Computed values

| Compound | System | Functional | Remark | Chemisorption or physisorption energy (negative if bound) [eV] |
|---|---|---|---|---|
| N$_2$O* on O-precovered Ru(0001), 9.8 O nm⁻² | surface cell area 1.02 nm² | optB88-vdW//rev-vdW-DF2 | the same calculation in rev-vdW-DF2 missed its lab check on clean surfaces | -0.73 |